DFT results

According to DD-RSH-CAM with spin-orbit coupling, LiSrAs (Pnma) has a calculated VBM–CBM gap of 1.64 eV.